formula & space group & case & theory & remark & result \\
\hline
C & Fd-3m & Co on C's site, charge -1, spin 1, about C3v symmetry, nucleus: C with 4 C at 1.53 to 1.55 Å, 3.86 Å from the atom with the most spin, mean of 3 alike & PBEsol on HSE06 geometries & - & carbon-13 contact hyperfine coupling 5.36 MHz; ¹³C anisotropic hyperfine parameter b (A∥ = a + 2b) 0.75 MHz; N↑ − N↓ in the atom's Voronoi cell 0.010 electrons \\
m-ZrO2 & - & gold substituting for zirconium (Au(Zr)), net spin 1 μB at charge -2 and 0 μB at charge -3, in a metastable form at charge -3 & DD-r²SCAN & the host also self-traps holes; such values missed their lab check & 0 K emission peak width (FWHM) for capture of a VBM hole by the -3 charge state 0.51 eV \\
gaseous Ni(OH)(dmap)⁺ & - & doublet, cation of: (1-dimethylamino-2-propoxo)(hydroxo)nickel & ωB97M-V//ωB97X-D3(BJ) & - & electronic spin-state splitting E_quartet − E_doublet 0.41 eV \\
rutile GeO2 & #136 & manganese substituting for germanium (Mn(Ge)), charge -1, spin 2, about D2h symmetry, nucleus: Ge with 6 O at 1.85 to 1.93 Å, 2.86 Å from the atom with the most spin, mean of 2 alike & PBEsol on HSE06 geometries & the isotropic part lacks core polarization & a_iso(⁷³Ge) -5.56 MHz; ⁷³Ge axial hyperfine parameter b (defined by A∥ = a + 2b) -0.18 MHz \\
boron adatom on silver (100) & - & - & transition-state theory on RPBE & the same calculation in r2SCAN+rVV10 missed its lab check on barriers; the saddle lies beneath the surface; the prefactor is assumed, and may be tenfold off & hopping rate per path in the easiest direction at 25 °C 0.32 s⁻¹; hopping rate per path in the easiest direction at 100 °C 190 s⁻¹; hopping rate per path in the easiest direction at 250 °C 290000 s⁻¹; hopping rate per path in the easiest direction at 400 °C 1.8e+07 s⁻¹ \\
anatase TiO2 & I41/amd & Y on Ti's site, net spin 2 μB at charge +1 and 1 μB at charge 0 & HISS & the same atoms are lower as another defect; such values missed their lab check & full width at half maximum of the emission band at 0 K for electron capture at charge +1 0.62 eV \\
Mo(110) surface with θ_O = 0.5 ML in threefold hollow sites and (2×1) order & - & one impact of a neutral 25 eV Kr atom, incident along the normal, on a line that passes 0.97 Å from Mo 0.1 Å below the top and 1.70 Å from Mo at the top, slab at 0 K & RPBE molecular dynamics & not checked against measurements; one trajectory, not a mean & kinetic energy of the reflected krypton atom 3.21 eV; retained energy fraction of reflected Kr 12.8 % \\
non-crystalline As2Se3 & - & reaction As-As + HCl → As-Cl + H-As of one molecule with one As-As bond, at one 2.48 Å bond picked as typical, with the attacked As bonded to 2 Se and 1 As, and the leaving As to 2 Se and 1 As at angles of 97° and 102° to the bond & PBE0-D3(BJ) on r²SCAN+rVV10 geometries & the same calculation in r2SCAN+rVV10 missed its lab check on reaction energies; a learned potential made the glass; the attacked bond doesn't fully break & product-state energy with the free molecule plus empty glass as the zero of energy (negative = more stable) 0.34 eV \\
reaction Rh(acac)(cod)* → Rh(CH3C(O)CHC(CH2)O)(cod)* + H* on Rh(211) precovered with 7.9 NH per nm² & - & 1.78 nm² cell, acac: acetylacetonate, cod: 1,5-cyclooctadiene & harmonic transition-state theory on r²SCAN+rVV10//rev-vdW-DF2 & the same calculation in rev-vdW-DF2 missed its lab check on clean surfaces' barriers; any barrier to entering the layer is left out; the slab's lower magnetic state isn't used; may be too fast, as any rise to the separated fragments isn't counted & base-10 logarithm of the reaction probability per incident gas molecule at 300 °C, if not blocked by the layer -1.4 \\
ScBr3 + SiHCl3 → Sc(SiCl3)Br2 + HBr (silylation, gas phase) & - & - & r²SCAN-D4//ωB97X-D3(BJ) & not checked against measurements; an atom bridges the metal and another atom in the product & ΔH_rxn at 298 K 148.8 kJ/mol \\
reaction Ru(cymene)(tmm)* → Ru(cyclo[C(CH(CH3)2)CHCHC(CH2)CHCH])(tmm)* + H* on Ru(0001) precovered with 7.5 O per nm² & - & 1.59 nm² cell, cymene: p-cymene, tmm: trimethylenemethane & harmonic transition-state theory on r²SCAN+rVV10//rev-vdW-DF2 & the same calculation in rev-vdW-DF2 missed its lab check on clean surfaces' barriers; the barrier may be too high, as the path starts above the reactants' lowest state; any barrier to entering the layer is left out; may be too fast, as any rise to the separated fragments isn't counted & base-10 logarithm of the reaction probability per incident gas molecule at 300 °C, if not blocked by the layer 0.0 \\
aqueous cleavage of the Si-O bond of Si(CH3)(OH)2-OSi(OH)3 (a cluster model of a low-k organosilicate) by HO2⁻ with its O-O bond intact & - & 3 further explicit waters, etchant at 1 mol/L, associative path & PBE0-D3(BJ)/SMD//B3LYP-D4 & this method missed its lab check; the change with temperature is unreliable & log10(k_Eyring/s⁻¹) per bond at 80 °C with 1 mol/L etchant 1.6 \\